DFT results

According to r2SCAN meta-GGA, CsCd2PCl2 [P-4m2] has a density of 4.19 g/cm³ and an energy above competing phases of 46 meV/atom. According to r2SCAN meta-GGA, Ru₃CeSi₂ [P6/mmm] has a magnetic moment of 0.1 μB/atom. At the r2SCAN meta-GGA level, the Na-Li-Pt-Zn compound NaLi<sub>2</sub>Pt<sub>2</sub>Zn<sub>3</sub> [R3m] shows a density of 8.85 g/cm³, an energy above competing phases of 59 meV/atom, a cohesive energy of 2.97 eV/atom and a states at Fermi level of 0.33 per eV per atom. According to r2SCAN meta-GGA, tantalum tin silicide (Ta<sub>5</sub>SnSi<sub>2</sub>) [I4/mcm] has a magnetic moment of 0.0 μB/atom.